First-principles data

H interstitial in a W(110)/monoclinic HfO2(010)/W(110) stack, 10.2 Å from the electrode's outer plane at interface 2, in the monoclinic HfO2, 9.4×10¹³ per cm² / LAK (remark: one site in one model; only one void was searched; not checked against measurements) / E^f at EF of the metal electrode, vs. H2 molecules: 1.54 eV
clean Mo(110) surface, C atom (bonded to H, 2 C and Hf; C-C 1.42 to 1.47 Å, C-Hf 2.47 Å) of intact adsorbed HfCp2Me2, coverage 0.89 per nm² / r2SCAN ΔSCF on r2SCAN+rVV10 geometries (remark: its lab check passed, but had no case like this; partly dissociated, with a bond stretched by over 18%; at best metastable, as a reacted form is lower) / C 1s core-level binding energy (CLBE, Fermi-level reference, aligned to one measured peak): 284.09 eV
an O vacancy near the interface of amorphous SiO2 on amorphous InGaZnO4, 3.2 Å into the amorphous SiO2 from interface 1, at a site bonded to 2 Si / TASK (remark: one site in one model; one charge is only metastable; includes a wider rearrangement of the stack; not converged with the cell's size; the same calculation in HSE06 missed its lab check) / thermodynamic transition level ε(+2/+1) relative to the valence band maximum of amorphous InGaZnO4: 3.16 eV
gas-phase dissociative ionization e⁻ + IrCp(C4H6) → Ir(C4H6)⁺ + Cp + 2 e⁻, ligand: butadiene / ωB97M-V//ωB97X-D3(BJ) (remark: not checked against measurements) / 0 K thermochemical limit for the reaction: 11.74 eV
F on O's site in amorphous In-Ga-Zn oxide (In:Ga:Zn = 10:1:1), at an O site originally bonded to In at 2.01 Å, In at 2.12 Å, In at 2.14 Å / DFT-r2SCAN (remark: a learned potential made the glass; not checked against measurements; one site in one model) / reaction energy for filling the oxygen vacancy with ½F2 (charge state 0 → +1, Fermi level at the CBM, negative if favorable): -4.41 eV / reaction energy for filling the oxygen vacancy with ½F2 (charge state +2 → +1, Fermi level at the CBM, negative if favorable): -4.30 eV
the gas-phase reaction AsH2(OMe) → AsH3 + HCHO / transition-state theory on r2SCAN-D4//PBE0-D3(BJ) (remark: not checked against measurements) / log10 of the high-pressure-limit unimolecular rate constant k∞ in s⁻¹ at 200 °C: -17.8 / log10 of the high-pressure-limit unimolecular rate constant k∞ in s⁻¹ at 300 °C: -12.3 / log10 of the high-pressure-limit unimolecular rate constant k∞ in s⁻¹ at 400 °C: -8.5
Si (elemental silicon) (Fd-3m), ordered alloy with Ge substituting for 1 of 32 Si atoms, neutral Si31Ge cell of symmetry I-43m, in tension along [111], other stresses relaxed / DFT-r2SCAN / interatomic distance for the most elongated Si–Si neighbor pair under 12.5% tensile strain: 2.610 Å / interatomic distance for the most elongated Si–Si neighbor pair under 15% tensile strain: 2.680 Å / interatomic distance for the most elongated Si–Si neighbor pair under 17.5% tensile strain: 2.757 Å / interatomic distance for the most elongated Si–Si neighbor pair under 20% tensile strain: 2.841 Å / interatomic distance for the most elongated Si–Si neighbor pair under 22.5% tensile strain: 2.943 Å
Au (Fm-3m), free-standing 1.19 nm thick (111) film, 5 atomic layers / DFT-r2SCAN / relaxed d_1,2 (top layer = 1): 2.395 Å / relaxed d_2,3 (top layer = 1): 2.351 Å / relaxed d_3,4 (top layer = 1): 2.351 Å
hydrogen-covered GaN(0001), reaction H* + H* → H2(g) (recombinative desorption) at two neighbouring top atoms (Sc-H and Ga-H), H on three top atoms in four, 1.05 nm² cell / transition-state theory on r2SCAN+rVV10 (remark: this method missed its lab check on barriers) / log10 of the rate constant in s⁻¹ at 700 °C: 7.7 / log10 of the rate constant in s⁻¹ at 900 °C: 8.6 / log10 of the rate constant in s⁻¹ at 1100 °C: 9.2
monoclinic ZrO2 (P21/c), vacancy of O next to a vacancy of Zr, charge -3, spin 1/2, on the O site with 3 Zr at a mean 2.09 Å, about C1 symmetry, nucleus: Zr with 6 O at 2.05 to 2.27 Å, 3.43 Å from the atom with the most spin / r2SCAN on HSE06 geometries / Voronoi spin population of the atom: 0.287 electrons
(10-14) NiCl2 surface, reaction Ni* + Cl* + Htfac(g) → Ni(tfac)* + HCl(g) (tfac = trifluoroacetylacetonate) at a top Ni atom (originally bonded to 5 Cl), 1.44 nm² cell / HSE06-D3(BJ)//r2SCAN+rVV10 (remark: not checked against measurements) / reaction energy ΔE for taking up the ligand: 0.32 eV
the intermediate in the aqueous cleavage of the B-O bond of B(OH)2-OSi(OH)3 (a cluster model of borosilicate glass) by acid hydrolysis with H3O⁺, no further explicit waters, etchant at 1 mol/L, associative path; at this point: adduct / ωB97M-V/SMD//B3LYP-D4 / bond order (Wiberg) of the B–O linkage to the departing fragment: 0.46 / IAO net charge q(B) of the central atom: 0.96 e / net atomic charge of the leaving O from IAO population analysis: -0.76 e
cubic SiC (carborundum) (F-43m), knocked-on carbon atom, bonded to 4 Si, 184-atom cell at 0 K, kicked along [0.32 -0.48 1], 26° from pointing at a bonded neighbour, on a line that passes 0.8 Å from the Si atom 1.7 Å ahead, one trajectory after a recoil of 39.1 eV / r2SCAN molecular dynamics / PE at 24.53 fs, referenced to the perfect lattice: 22.73 eV / PE at 36.09 fs, referenced to the perfect lattice: 27.60 eV / PE at 53.63 fs, referenced to the perfect lattice: 29.20 eV / PE at 81.19 fs, referenced to the perfect lattice: 21.94 eV / PE at 121.27 fs, referenced to the perfect lattice: 24.20 eV / PE at 182.28 fs, referenced to the perfect lattice: 22.70 eV
elementary step C2H5* + * → CH3* + CH2* on Co(0001) / optB88-vdW//rev-vdW-DF2 (remark: not checked against measurements) / energy change of the surface reaction, each species adsorbed on its own: 0.09 eV
amorphous 2:1:1 indium-gallium-zinc oxide, O atom (bonded to 2 In and 1 Ga; 3.46 Å from the defect) at an O vacancy (charge 0; the missing O was bonded to 2 In and 1 Ga; nearest metals Ga at 1.6 Å, In at 1.7 Å, In at 2.2 Å, Zn at 3.8 Å and In at 3.9 Å) / HSE06 on r2SCAN geometries (remark: such values missed their lab check; a learned potential made the glass) / ¹⁷O quadrupolar coupling constant C_Q: 5.09 MHz
amorphous 3:1:2 indium-gallium-zinc oxide, O atom (bonded to 3 In and 1 Ga; 2.73 Å from the defect) at interstitial H (charge -1; as H on metal; nearest metals In at 1.8 Å, Ga at 2.2 Å, Zn at 2.3 Å, In at 3.1 Å and In at 3.3 Å) / DFT-r2SCAN (remark: not checked against measurements; a learned potential made the glass; usually not the lowest form at this charge; without the cell's charged background, about 0.2 eV higher per unit of positive charge; with the core hole its sign may differ) / initial-state chemical shift of the O 1s binding energy from its mean in the defect-free film: 0.51 eV / initial-state contribution to the O 1s binding energy shift, referenced to the same atom with no defect present: 0.13 eV
Ruddlesden-Popper Sr3Ti2O7 with 1 K for Sr and 1 Ta for Ti in 2 formula units, lowest arrangement found, stress-free, space group C2, the ideal Ruddlesden-Popper cell's axes a ≤ b / DFT (LDA) (remark: the same calculation in r2SCAN+rVV10 missed its lab check; the cell is polar, so this may be a frozen ferroelectric's response; its symmetry isn't settled) / soft-mode frequency along the a axis: 107 cm⁻¹ / soft-mode wavenumber along b: 92 cm⁻¹ / soft phonon frequency for polarization along c: 315 cm⁻¹ / ratio of the soft-mode dielectric strength to the ionic permittivity along a: 0.17 / fraction of the b-axis ionic permittivity due to the soft mode: 0.15 / Δε_soft/ε_ion along c: 0.18
Ag(100) slab, initially bare, with Cl surface coverage of 6.0 atoms per square nanometre, removal of one surface atom as AgCl(g), 1.33 nm² cell / RPBE//r2SCAN+rVV10 (remark: not checked against measurements; an upper bound) / energy cost of removal at the easiest site found, with any ligands abstracted from the surface: 1.66 eV
RuO4 → RuO3 + O (gas phase) / ωB97M-V//ωB97X-D3(BJ) (remark: not checked against measurements; unsure, as CCSD(T) disagrees) / BDE at 0 K: 3.26 eV
monoclinic gallium sesquioxide, Co_Ga, charge +1, spin 1/2, on the Ga site with 6 O at a mean 2.00 Å, about Cs symmetry / DFT-HSE06 / N↑ − N↓ summed over all Co atoms: 1.07 electrons / N↑ − N↓ summed over all Ga atoms: 0.01 electrons / N↑ − N↓ summed over all O atoms: -0.08 electrons
ordered inverse spinel dizinc stannate (P4122), Ca_Zn, on the 4c site with 4 O neighbours at a mean 1.99 Å, with the pure elements as reservoirs / r2SCAN with HSE06 band edges (remark: not checked against measurements) / defect formation energy at mid-gap: -3.01 eV / defect charge state q (EF at midgap): 0.00 e
beta-trisilicon tetranitride, nearest-neighbor B_Si–H_i pair, net spin 0 μB at charge 0 and 1 μB at charge -1, in a metastable form at charge 0 / DFT-HSE06 (remark: a lower electronic state was found; one charge is never the lowest (negative U); such values missed their lab check) / Franck–Condon shift dFC in charge state 0, from the geometry of charge state -1: 4.71 eV
pristine Cr2O3(01-12) surface, reaction Cr* + Hhfac(g) → Cr(hfac)* + H* (on O) at a top Cr atom (originally bonded to 5 O), 1.32 nm² cell / HSE06-D3(BJ)//r2SCAN+rVV10 (remark: not checked against measurements) / reaction energy ΔE for taking up the ligand: -2.91 eV
hexagonal Ti5Si3 (pentatitanium trisilicide) (P63/mcm), Ta_Ti, the lowest of the inequivalent sites, rich limits set by the pure elements or spontaneous vacancies, ignoring other compounds / optB86b-vdW on r2SCAN geometries (remark: not checked against measurements) / Ta impurity formation energy in the Ti-rich limit, referenced to bulk Ta: 0.33 eV / Ta impurity formation energy in the Si-rich limit, referenced to bulk Ta: -0.91 eV